Computed values

hexagonal PtAg₅ in P-62m | DFT (PBEsol) | ΔEf 0.01 eV/atom
Mg3SSeTe in Cm | SevenNet-0 (machine-learned potential) | Hill-averaged shear modulus GH 16.30 GPa | modulus of elasticity (Hill average) 43.34 GPa | Poisson's ratio (Voigt–Reuss–Hill average) 0.330 | longitudinal sound speed in the polycrystalline material 4.536 km s⁻¹ | speed of sound (shear waves, polycrystal) 2.287 km s⁻¹ | Debye temperature from elastic constants 252.4 K
TiTa2Mo in Fm-3m | optB88-vdW (remark: without LO-TO splitting) | ω_max(Γ) 223 1/cm
orthorhombic Ga₄S₄TeSe in Imm2 | HSE06 hybrid DFT (remark: doubtful: it includes the strain energy of another functional's geometry) | ΔEf -0.71 eV/atom
hexagonal SrNi in P6₃/mmc | DFT (PBEsol) (remark: without LO-TO splitting) | ω_max(Γ) 286 1/cm
ZrV4Mo3 in P4/mmm | r2SCAN meta-GGA | average volume per atom 15.1 Å3/atom
orthorhombic SrPd₂Al in Pmmn | DFT (PBEsol) | N(E) within ~0.2 eV of EF 0.372 states/eV per atom | Hill-averaged shear modulus GH 25.04 GPa | modulus of elasticity (Hill average) 65.97 GPa | Poisson's ratio (Voigt–Reuss–Hill average) 0.317 | longitudinal sound speed in the polycrystalline material 3.852 km s⁻¹ | speed of sound (shear waves, polycrystal) 1.992 km s⁻¹
rhombohedral Ta₂Co₃Cu in R-3m | HSE06 hybrid DFT | lowest Γ-point phonon frequency excluding acoustic modes (imaginary reported as negative) -52.22 1/cm
Ti2CuAl9 in P-3m1 | HSE06 hybrid DFT | incompressibility 108 GPa
monoclinic KBaBO₃ in C2/m | r2SCAN meta-GGA | me* 0.62 m0
monoclinic YAlO₃ in P2₁/m | optB88-vdW | ΔEf -3.70 eV/atom [experimental value: YAlO3 (perovskite, Pnma): formation enthalpy -1813.4 kJ/mol (298 K)]
monoclinic InGaAl₂P₂Sb₂ in Pm | AM05 | average volume per atom 25.7 Å3/atom
orthorhombic HfTi₂Ga in Pmmm | rev-vdW-DF2 | N(E) within ~0.2 eV of EF 1.238 states/eV per atom | average Fermi velocity 2.546 10⁵ m/s
tetragonal Cu₂HgPbS₄ in I-42m, at a pressure of 1 GPa | SevenNet-0 (machine-learned potential) (remark: without LO-TO splitting) | ω_max(Γ) 266 1/cm
InGa3P4 in P3m1, -1.2% biaxial strain in the (10-10) plane | GFN1-xTB (tight binding) | strain energy Es 3.056 meV atom⁻¹ | mean in-plane stress σ∥ (positive = tensile) -1.784 GPa
rhombohedral ordered Ga₁.₅In₀.₅S₃ in R3 | DFT (PBEsol) | average volume per atom 18.9 Å3/atom
trigonal Be₅CdTe₆ in P31m | DFT (PBEsol) (remark: doubtful) | me* 0.70 m0
hexagonal Ca₂ZnTe₃ in P6₃22 | HSE06 hybrid DFT | computed Eg 0.17 eV
orthorhombic MgHgBeS₃ in Imm2, -4.5% biaxial strain parallel to (001) | HSE06 hybrid DFT | longest Hg–X distance (X = first-shell neighbor) 2.523 angstrom | out-of-plane strain ε⊥ for the (001) orientation 4.763 %
trigonal BaCdCu₂P₂ in P-3m1 | r2SCAN meta-GGA | lowest Γ-point phonon frequency excluding acoustic modes (imaginary reported as negative) 77.70 1/cm
orthorhombic SrCaMgAs₂ in Cmc2₁ | r²SCAN+D3(BJ)-ATM | me* 0.34 m0
Fe4TiSi3 in P4/mmm | SevenNet-0 (machine-learned potential) | incompressibility 299 GPa
monoclinic Pb₂ZnO₂Cl₂ in C2/m | rVV10 | incompressibility 47 GPa
triclinic BeAl₂Te₃Se in P1 | r²SCAN+rVV10 | ΔEf -0.62 eV/atom
tetragonal BaAgSn₃ in I4mm | WC | N(E) within ~0.2 eV of EF 0.268 states/eV per atom
CuBrCl in P21/m | HSE06+D3(BJ) (remark: doubtful) | ΔEf -0.65 eV/atom
monoclinic ZrSn₂Se₆ in C2/m | vdW-DF2 | N(E) within ~0.2 eV of EF 0.268 states/eV per atom
A15 Ta₃Sn, under uniaxial strain of -0.5% in the [111] direction | PET-OMAD-S (machine-learned potential) | strain energy Es 0.120 meV atom⁻¹ | axial stress under uniaxial loading (tensile positive) -0.500 GPa
Sn3SiGe4 in Pmm2 | r2SCAN meta-GGA | a-axis length 4.206 angstrom | lattice constant b 4.240 angstrom | c 12.04 angstrom | theoretical density 5.217 g/cc | nearest-neighbor distance averaged over all atoms 2.557 angstrom | shortest Si–neighbor distance in the first coordination shell 2.481 angstrom
trigonal HfV₂C₂N in P3m1 | r²SCAN-L | N(E) within ~0.2 eV of EF 0.383 states/eV per atom
orthorhombic Zr₂CSi in Pmc2₁ | HSE06 hybrid DFT | computed Eg 0.00 eV
BaAl2Ge2O8 in P-3 | rigid-ion Morse (force field) | C44 26.62 GPa | Poisson's ratio (Voigt–Reuss–Hill average) 0.292 | longitudinal sound speed in the polycrystalline material 5.453 km s⁻¹ | speed of sound (shear waves, polycrystal) 2.953 km s⁻¹ | Debye temperature from elastic constants 394.4 K